tetragonal BVS4 [#82], (100)-oriented surface, 10.1 Å film / PBE (remark: doubtful: it includes the strain energy of another functional's geometry) / E_surf: 0.22 J/m²
rhombohedral potassium lutetium sulfide [#166], (11-20)-oriented surface, 8.0 Å film / PBEsol (remark: doubtful: it includes the strain energy of another functional's geometry) / E_surf: 0.72 J/m²
monoclinic W5Mo2 [#12], (110)-oriented surface, 8.6 Å film / MS2 (remark: doubtful: it includes the strain energy of another functional's geometry) / E_surf: 3.86 J/m²
tetragonal ordered Ge0.5Si0.5O2 [#113], (100)-oriented surface, 6.5 Å film / PET-OMat-S+D3(BJ) (machine-learned potential) / E_surf: 1.29 J/m²
orthorhombic ordered Ta0.5Nb0.5P [#44], (010)-oriented surface, 5.0 Å film / PET-MAD-S 1.6 (machine-learned potential) / E_surf: 2.83 J/m²
B1 cadmium sulphide, (110)-oriented surface, 17.2 Å film / PET-MAD-S 1.6 (machine-learned potential) / E_surf: 0.80 J/m²
tetragonal B2Te5 [#87], (100)-oriented surface, 11.5 Å film / revPBE (remark: doubtful: it includes the strain energy of another functional's geometry) / E_surf: 0.09 J/m²
tetragonal HfPtBi [#107], (110)-oriented surface, 9.7 Å film / r²SCAN (remark: doubtful: it includes the strain energy of another functional's geometry) / E_surf: 1.03 J/m²
tetragonal thorium diantimonide [#129], (100)-oriented surface, 8.7 Å film / PET-MAD-S 1.6 (machine-learned potential) / E_surf: 1.11 J/m²
orthorhombic Ag2CuAl2 [#71], (010)-oriented surface, 7.8 Å film / EAM (force field) / E_surf: 1.12 J/m²
monoclinic TaWSi4 [#12], (100)-oriented surface, 16.0 Å film / PET-MAD-S 1.6 (machine-learned potential) / E_surf: 2.04 J/m²
bcc strontium, (001)-oriented surface, 11.7 Å film / PBEsol / E_surf: 0.40 J/m²
trigonal Ti2CN [#164], (10-10)-oriented surface, 5.2 Å film / PBE / E_surf: 2.28 J/m²
tetragonal ordered Ta2Se0.5S0.5 [#99], (110)-oriented surface, 9.4 Å film / PET-MAD-S 1.6 (machine-learned potential) / E_surf: 1.53 J/m²
CsCl-type SiRu [Pm-3m], (110) surface, 10.3 Å film / PBEsol / E_surf: 1.92 J/m²
trigonal InBSb2 [#156], (11-20)-oriented surface, 6.1 Å film / LDA (remark: doubtful: it includes the strain energy of another functional's geometry) / E_surf: 0.22 J/m²
SnGe2SeTe2 [P3m1], (11-20) surface, 4.2 Å film / rSCAN (remark: doubtful: it includes the strain energy of another functional's geometry) / E_surf: 0.17 J/m²
cubic magnesium silicide, (110)-oriented surface, 11.2 Å film / PBE / E_surf: 0.82 J/m²
orthorhombic Na2MnCl4 [#55], (010)-oriented surface, 5.9 Å film / PBEsol / E_surf: 0.26 J/m²
trigonal ordered In0.5Ga0.5As [#156], (11-20)-oriented surface, 8.4 Å film / r2SCAN+D3(BJ) (remark: doubtful: it includes the strain energy of another functional's geometry) / E_surf: 0.62 J/m²
monoclinic CoNiSi4 [#12], (100)-oriented surface, 6.2 Å film / MACE-MPA-0 (machine-learned potential) / E_surf: 1.31 J/m²
trigonal CaCd2As2 [#164], (11-20)-oriented surface, 8.9 Å film / BLYP (remark: doubtful: it includes the strain energy of another functional's geometry) / E_surf: 0.42 J/m²
Ac [Fm-3m], (110) surface, 7.8 Å film / LDA (remark: doubtful: it includes the strain energy of another functional's geometry) / E_surf: 0.82 J/m²
In2GaAsSb2 [P3m1], (11-20) surface, 6.6 Å film / PBE (remark: doubtful: it includes the strain energy of another functional's geometry) / E_surf: 0.39 J/m²
monoclinic ordered CoGe0.5Si0.5 [#4], (001)-oriented surface, 4.5 Å film / PBEsol / E_surf: 2.15 J/m²
tetragonal potassium tetrafluoroaluminate [#119], (100)-oriented surface, 7.3 Å film / r2SCAN+rVV10 / E_surf: 0.28 J/m²
monoclinic TiTaGe2Si2 [#5], (100)-oriented surface, 8.5 Å film / PET-OMat-S (machine-learned potential) / E_surf: 1.60 J/m²
InAlN2 [R-3m], (11-20) surface, 6.2 Å film / PET-OMAD-S (machine-learned potential) / E_surf: 1.84 J/m²
IrAl3 [Pm-3m], (111) surface, 13.3 Å film / r²SCAN (remark: doubtful: it includes the strain energy of another functional's geometry) / E_surf: 1.00 J/m²
α-titanium [#194], (0001)-oriented surface, 9.3 Å film / RPBE (remark: doubtful: it includes the strain energy of another functional's geometry) / E_surf: 1.86 J/m²; vs experimental value: Ti (P63/mmc): mean surface energy = 1.7 J/m²
Sn3Ge2Pb [Imm2], (010) surface, 6.7 Å film / PBEsol / E_surf: 0.65 J/m²
cubic ordered Nb0.5Ta0.5Mo [#225], (110)-oriented surface, 9.0 Å film / WC (remark: doubtful: it includes the strain energy of another functional's geometry) / E_surf: 2.85 J/m²